Computed values

WC run on ordered YNiCuZn0.5Cd0.5 (Pm, #6), 1 + 1 superlattice finished: DOS within ~0.4 eV of EF = 0.595 states/eV per atom
DFT (LDA) run on zinc-blende ZnS (F-43m, #216) finished: hole effective mass (harmonic mean over directions) = 0.326 m_e [experiment: hole mass = 0.59 m_e (zincblende, 300 K)]
DFT-PBEsol run on Zr8MnNi (C2/m, #12), 2 + 2 superlattice finished: E_f = -0.09 eV/atom
DFT (r2SCAN) run on Gd2VAsO8 (I-4m2), 1 + 1 superlattice finished: conduction-band effective mass = 1.94 m_e
PET-OMat-S (machine-learned potential) run on FeNiPd3Au (Pmmm, #47), 1 + 1 superlattice finished: E_f = -0.06 eV/atom
PET-MAD-S 1.6 (machine-learned potential) run on HfSb2 (P4/nmm) finished: Hill shear modulus = 40.41 GPa, E_VRH = 105.4 GPa, c11 = 126.8 GPa, c12 = 90.30 GPa, c13 = 50.72 GPa, c33 = 172.8 GPa
Stillinger-Weber (force field) run on ordered Zn0.5Cd0.5S0.5Se0.25Te0.25 (C2, #5), 1 + 1 superlattice finished: Hill shear modulus = 33.19 GPa, E_VRH = 85.25 GPa, max. Γ phonon freq. (computed cell) = 424.7 1/cm, isotropic Poisson ratio (VRH) = 0.284, longitudinal acoustic velocity (polycrystalline average) = 4.609 km s⁻¹, polycrystalline shear wave velocity = 2.531 km s⁻¹
DFT-PBEsol run on ScTiGa (P4/nmm, #129) finished: DOS within ~0.4 eV of EF = 1.124 states/eV per atom, spin polarisation in the vicinity of the Fermi level = -1.69 %, largest single-site spin moment (m_max) = 0.214 μB